## Eu2O2S(11-20) slab [P-3m1, no. 164], 3.8 Å thick film
HISS results
net magnetization: 2.40 Bohr magnetons per atom

## CrNaSe2(11-20) slab [R3m, no. 160], 3.7 Å thick film
HSE03 results
net magnetization: 0.75 Bohr magnetons per atom

## Fe5Cr2(001) slab [I4/mmm, no. 139], 9.6 Å thick film
DFT (r2SCAN) results
net magnetization: 2.06 Bohr magnetons per atom

## Ni3Pt4Fe2 [C2/m, no. 12]
DFT (r2SCAN) results
net magnetization: 1.15 Bohr magnetons per atom

## MnYCsBr6 [P312, no. 149]
LDA+U+SOC results
net magnetization: 0.56 Bohr magnetons per atom

## Al2Fe8Si(100) slab [C2/m, no. 12], 5.0 Å thick film
hybrid DFT (HSE06) results
net magnetization: 2.04 Bohr magnetons per atom

## Al4CoRh5, slab model of the (110) surface, about 8 Å thick, with copper in place of the outermost aluminum
hybrid DFT (HSE06) results
net magnetization: 0.36 Bohr magnetons per atom

## ZnNi2SrF8(010) slab [Cmmm, no. 65], 10.5 Å thick film
WC results
net magnetization: 0.33 Bohr magnetons per atom

## Cu2Pd3Ni3Pt4 [I4/mmm, no. 139]
hybrid DFT (HSE06) results
remark: doubtful
net magnetization: 0.40 Bohr magnetons per atom

## Fe2LaSi [R3m, no. 160]
DFT (LDA) results
net magnetization: 0.51 Bohr magnetons per atom

## YbVO3 [Pnma], (001) surface, 7.8 Å film
DFT-PBEsol results
net magnetization: 0.20 Bohr magnetons per atom

## β-plutonium sesquioxide
DFT (r2SCAN) results
net magnetization: 2.00 Bohr magnetons per atom